Computed values

Within r2SCAN, a Ga atom (bonded to 4 O; 3.28 Å from the defect) at interstitial H (charge -1; as H on metal; nearest metals Ga at 1.6 Å, Zn at 2.9 Å, Ga at 3.2 Å, In at 3.2 Å and Ga at 3.3 Å) in amorphous form of InGaZnO₄ (remark: such values missed their lab check; a learned potential made the glass; usually not the lowest form at this charge) is found to have a ⁷¹Ga quadrupole coupling constant (C_Q) of 22.1 MHz and an EFG asymmetry parameter η of 0.40.